{"compound": "Fm-3m Cs2PtCl6(111) on Fd-3m Ge(111)", "method": "r2SCAN+rVV10", "work of separation W_sep [J m-2]": 0.580, "d_min (film–substrate) [angstrom]": 2.22, "interface dipole barrier [eV]": 0.871}
{"compound": "I41/amd Sn(100) on Fd-3m TiW(110) [bcc (110)]", "method": "r2SCAN+rVV10", "work of separation W_sep [J m-2]": 3.00, "d_min (film–substrate) [angstrom]": 2.83, "ΔΦ (Sn relative to TiW) [eV]": -0.501}
{"compound": "orthorhombic Y₅Al₂Bi₂", "space_group": "Cmce", "method": "r²SCAN", "net magnetic moment μ [Bohr magnetons per atom]": 0.10}
{"compound": "hexagonal MgTe (101̄0) on a cubic SrTiO₃ (100) substrate, fit 2", "method": "r2SCAN+rVV10 with HSE06 band edges", "valence-band offset (MgTe minus SrTiO₃) [eV]": 2.55, "conduction-band offset (MgTe minus SrTiO₃) [eV]": 2.33}
{"compound": "rhombohedral Bi₂Se₃ (0001) grown on cubic Rb₂SnCl₆ (111)", "method": "r2SCAN+rVV10", "work of separation W_sep [J m-2]": 0.219, "d_min (film–substrate) [angstrom]": 3.45, "interface dipole barrier [eV]": 0.213}
{"compound": "Fd-3m LaMg2(111) on P4/nmm TaMoN(001), fit 2", "method": "r2SCAN+rVV10", "work of separation W_sep [J m-2]": 2.02, "d_min (film–substrate) [angstrom]": 2.22, "ΔΦ (LaMg₂ relative to TaMoN) [eV]": 0.397}
{"compound": "R-3m Y2C(0001) on Pmn21 Cu2CdSiS4(010)", "method": "r2SCAN+rVV10", "d_min (film–substrate) [angstrom]": 2.72, "interface dipole barrier [eV]": -0.396}
{"compound": "hexagonal C (0001) grown on tetragonal Ba₂PbO₄ (101), fit 2", "method": "r2SCAN+rVV10", "d_min (film–substrate) [angstrom]": 2.76, "interface dipole barrier [eV]": -0.0455}